Computed values

compound & experiment & theory & remark & n-type barrier height [eV] & p-type barrier height [eV] \\
\hline
YSi/BeTe(001) interface & - & r2SCAN with HSE06 band edges & this method failed a lab check: a barrier's change between two contacts on one III–V crystal; this method failed a lab check: a barrier's change between two nitrides or other such compounds on Si or Ge & 1.26 & 1.15 \\
Na/GaP(001) interface & Na on GaP: Schottky barrier for holes = 1.1 eV ((110) face, laterally homogeneous, image-force corrected, I/V) & r2SCAN with HSE06 band edges & this method failed a lab check: a barrier's change between two contacts on one III–V crystal; this method failed a lab check: a barrier's change between two nitrides or other such compounds on Si or Ge & 1.02 & 1.21 \\
Fm-3m Pt(110) on F-43m CdTe(110) & Pt on CdTe: Schottky barrier for electrons = 0.76 eV (300 K, vacuum cleaved, C-V), Schottky barrier for holes = 0.75 eV (p-type) & r2SCAN+rVV10 with HSE06 band edges & this method failed a lab check: a barrier's change between two metals on one substrate & 0.326 & 0.965 \\
P-3m1 Ti2O(01-11) on F-43m BAs(110) & - & r2SCAN+rVV10 with HSE06 band edges & this method failed a lab check: a barrier's change between two metals on one substrate & 1.21 & 0.543 \\
hexagonal Ru(0001)/rhombohedral Al2O3(0001) contact & - & r2SCAN+rVV10 with HSE06 band edges & this method failed a lab check: a barrier's change between two metals on one substrate & 3.75 & 4.44 \\
hexagonal Ti(0001)/fluorite CaF2(111) contact & - & r2SCAN+rVV10 with HSE06 band edges & this method failed a lab check: a barrier's change between two metals on one substrate & 2.14 & 7.36 \\
Cmcm ScGe2(021) on F-43m ZnS(110), fit 2 & - & r2SCAN+rVV10 with HSE06 band edges & this method failed a lab check: a barrier's change between two metals on one substrate & 1.06 & 2.34 \\
body-centered tetragonal In(001)/trigonal SrMg2As2(10-11) contact, lattice match 4 & - & r2SCAN+rVV10 with HSE06 band edges & this method failed a lab check: a barrier's change between two metals on one substrate & 0.828 & 1.03 \\
P63/mmc Ta2AlC(0001) on Fd-3m Ge(111) & - & r2SCAN+rVV10 with HSE06 band edges & this method failed a lab check: a barrier's change between two metals on one substrate & 0.485 & 0.186 \\
hexagonal PdTe(10-10)/monoclinic Ga2O3(100) contact & - & r2SCAN+rVV10 with HSE06 band edges & this method failed a lab check: a barrier's change between two metals on one substrate & 1.36 & 2.81 \\
cubic ZrB12(100)/orthorhombic InGaN2(010) [wurtzite (10-10)] contact & - & r2SCAN+rVV10 with HSE06 band edges & this method failed a lab check: a barrier's change between two metals on one substrate & -0.202 & 1.80 \\
P63/mmc Ru(10-10) on F-43m HfPdSn(110) & - & r2SCAN+rVV10 with HSE06 band edges & this method failed a lab check: a barrier's change between two metals on one substrate & 0.332 & 0.249 \\
rutile RuO2(101)/cubic InP(110) contact & - & r2SCAN+rVV10 with HSE06 band edges & this method failed a lab check: a barrier's change between two metals on one substrate & 0.493 & 0.889 \\
P63/mmc Co(10-10) on C2/m Lu2Si2O7(110) & - & r2SCAN+rVV10 with HSE06 band edges & this method failed a lab check: a barrier's change between two metals on one substrate & 2.23 & 4.49 \\
P-6m2 MoP(10-11) on Fm-3m CdO(100), fit 2 & - & r2SCAN+rVV10 with HSE06 band edges & this method failed a lab check: a barrier's change between two metals on one substrate & -1.14 & 2.02 \\
Ti/Ge(110) interface & Ti on Ge: Schottky barrier for electrons = 0.56 eV (n-type) & r2SCAN with HSE06 band edges & - & 0.526 & 0.126 \\